Task: estimate the HSE06 result for Si on Zr's site next to Ti on Zr's site in monoclinic ZrO2 in P21/c (charge +1, spin 1/2, about C1 symmetry, nucleus: Zr with 7 O at 2.04 to 2.28 Å, 2.18 Å from the atom with the most spin) (remark: a lower, rearranged state exists; the isotropic part lacks core polarization).
Answer: ⁹¹Zr dipolar hyperfine term T (A∥ = a_iso + 2T) -0.94 MHz

Q: What does DD-PBE0 on HSE06 geometries give for Co on the Hf site in ordered Hf₀.₅Zr₀.₅O₂ in Pc, #7 (polar orthorhombic phase, Hf and Zr in alternate (001) planes, charge -1, spin 2, about C1 symmetry, nucleus: Zr with 7 O at 2.00 to 2.29 Å, 3.54 Å from the atom with the most spin) (remark: hardly checked against measurements for such a metal; the isotropic part lacks core polarization)?
A: The ⁹¹Zr dipolar hyperfine term T (A∥ = a_iso + 2T) is -0.41 MHz.

Q: What does DD-PBE0 on HSE06 geometries give for N on O's site next to a vacancy of O in ZrSiO4 in I41/amd (charge +2, spin 1/2, about Cs symmetry, nucleus: Zr with 6 O at 2.05 to 2.33 Å and 1 N at 2.23 Å, 2.23 Å from the atom with the most spin) (remark: the isotropic part lacks core polarization)?
A: The ⁹¹Zr dipolar hyperfine term T (A∥ = a_iso + 2T) is 1.12 MHz.